## MoSeTe in P-6m2, #187, Bi_Te, 1 in 8
DFT (LDA) results
calculated electronic gap between occupied and empty levels: 0.000 eV

## GeSb2STe3 in R3m, #160
DFT (LDA) results
calculated electronic gap between occupied and empty levels: 0.139 eV

## Cd2AsCl in P3m1, Cu substituting for Cd (3-fold site), under -1.2% of biaxial strain in the (0001) plane (on the ordered crystal's own axes), 25% Cu
DFT (LDA) results
remark: doubtful: it relaxed to a cell whose proportions differ from the given one's by over 8%
calculated electronic gap between occupied and empty levels: 0.000 eV

## SiSn in Imm2
DFT-r2SCAN results
calculated electronic gap between occupied and empty levels: 0.000 eV

## In3Ga2As2Sb3 in Cm, Si substituting for As (next to 3 Ga and 1 In), 1 in 6
PBE+D3(BJ) results
calculated electronic gap between occupied and empty levels: 0.000 eV

## GaAlPSb in Cm, Ni substituting for Al, under -1.5% of biaxial strain in the (10-10) plane (on the ordered crystal's own axes), 1 in 9
DFT-HSE06 results
calculated electronic gap between occupied and empty levels: 0.000 eV
total spin moment ms of the cell: 1 μ_B
largest on-site spin moment: 0.844 μ_B

## Tl3VSe4 in I-43m, #217, P_Se, 12.5% P
PBE0 results
calculated electronic gap between occupied and empty levels: 0.000 eV

## BST 50/50 in I4mm, #107, N_O (site 2 of 2), 16.7% N
DFT-HSE06 results
calculated electronic gap between occupied and empty levels: 0.333 eV
total spin moment ms of the cell: 1 μ_B
largest on-site spin moment: 0.566 μ_B

## beta-indium(II) selenide in P63/mmc, #194, Sb_Se, 1 in 16
PBE+D3(BJ) results
remark: doubtful: the moment doesn't fit the electron count, so bands are partly filled on this k-mesh
calculated electronic gap between occupied and empty levels: 0.000 eV

## GeSi3 in P3m1, neutral Ge vacancy (site 3 of 4), 48-atom cell
DFT-PBE results
calculated electronic gap between occupied and empty levels: 0.000 eV

## Mo4S3Se2Te3 in P3m1, #156, Fe_Mo (site 2 of 4), 1 in 12
DFT (LDA) results
remark: doubtful: the moment doesn't fit the electron count, so bands are partly filled on this k-mesh
calculated electronic gap between occupied and empty levels: 0.000 eV

## TlGaPAs in Pmm2, #25, C_P, under -0.75% of biaxial strain in the (001) plane ({001} on the underlying tetragonal axes), 25% C
PW91 results
calculated electronic gap between occupied and empty levels: 0.000 eV

## ordered Sn0.125Ge0.875 in Cm, #8
DFT-PBE results
calculated electronic gap between occupied and empty levels: 0.000 eV

## In3Ga2Al3N8 in Pm, #6, C_N (site 5 of 8), 6.25% C
DFT-HSE06 results
calculated electronic gap between occupied and empty levels: 1.039 eV
total spin moment ms of the cell: 1 μ_B
largest on-site spin moment: 0.334 μ_B

## Cd2AsI in R3m, #160
DFT-PBE results
calculated electronic gap between occupied and empty levels: 0.000 eV

## ordered MoSe1.5Te0.5 in P3m1, #156, Bi_Mo (next to 6 Se), 1 in 8
DFT-HSE06 results
remark: doubtful: the step to a band edge, which was taken from another method's bands, may not hold here
calculated electronic gap between occupied and empty levels: 0.000 eV

## potassium hexafluoroplatinate in P-3m1, #164, O_F, 16.7% O
DFT-r2SCAN results
calculated electronic gap between occupied and empty levels: 1.044 eV

## InGa3Se2S2 in P3m1, #156, Br_Se (site 1 of 2), 25% Br
PBE+D3(BJ) results
calculated electronic gap between occupied and empty levels: 0.000 eV

## InAl2P2As in P3m1, #156, neutral Vac_P (next to 3 Al and 1 In), 24-atom cell
r²SCANh results
calculated electronic gap between occupied and empty levels: 0.000 eV

## Mo4S2Se3Te3 in P3m1, #156, neutral Vac_Te (site 2 of 3), 36-atom cell
DFT (LDA) results
calculated electronic gap between occupied and empty levels: 0.091 eV

## Hg3ZnSe2Te2 in P1, #1, neutral Vac_Hg (next to 1 Se and 3 Te), 32-atom cell
DFT-PBEsol results
calculated electronic gap between occupied and empty levels: 0.000 eV

## ordered Sn0.2Si0.3Ge0.5 in Cm, #8, neutral Ge_Si (site 2 of 3), 30-atom cell
DFT-PBE results
calculated electronic gap between occupied and empty levels: 0.033 eV

## YScIn2N4 in Cm, #8, Pb_In (site 1 of 2), 25% Pb
DFT-PBEsol results
calculated electronic gap between occupied and empty levels: 0.000 eV

## β-tin(IV) nitride, neutral Vac_Sn, 28-atom cell
PBE+D3(BJ) results
calculated electronic gap between occupied and empty levels: 0.000 eV

## Nb8As5P2Se in P1, #1, far pair
DFT-PBEsol results
calculated electronic gap between occupied and empty levels: 0.000 eV

## chalcopyrite copper gallium selenide, Mg_Cu, 25% Mg
DFT-PBEsol results
calculated electronic gap between occupied and empty levels: 0.000 eV

## TaNbP2 in Pc, Te substituting for P (site 2 of 2), 1 in 16
DFT-PBEsol results
remark: doubtful
calculated electronic gap between occupied and empty levels: 0.000 eV

## hafnium pentatelluride in Cmcm, #63, neutral Vac_Te (next to 1 Hf and 5 Te), 36-atom cell
DFT-HSE06 results
remark: doubtful: the step to a band edge, which was taken from another method's bands, may not hold here
calculated electronic gap between occupied and empty levels: 0.000 eV

## RuGe in Pm-3m, #221, neutral O_i, 32-atom cell
DFT-PBEsol results
calculated electronic gap between occupied and empty levels: 0.000 eV

## Li6VCl8 in Fm-3m, #225
DFT-HSE06 results
calculated electronic gap between occupied and empty levels: 4.439 eV
largest on-site spin moment: 2.655 μ_B

## WMoSe4 in P-6m2, neutral Se vacancy (next to 3 Mo), 24-atom cell
DFT (LDA) results
calculated electronic gap between occupied and empty levels: 0.182 eV

## Sc5InN6 in Cmmm, Ge substituting for N (site 3 of 4), 1 in 12
DFT-PBE results
calculated electronic gap between occupied and empty levels: 0.000 eV